Calculated properties

## TiV3B8 (P6/mmm)
r²SCAN results
volume per atom: 7.9 Å3/atom

## hexagonal cadmium(II) selenide (P6_3mc)
r²SCAN results
volume per atom: 28.8 Å3/atom

## SnSi3Te4 (R3m)
r²SCAN+rVV10 results
volume per atom: 27.5 Å3/atom

## monoclinic SbPOF8 (P2_1/c)
HSE06+D3 results
volume per atom: 15.2 Å3/atom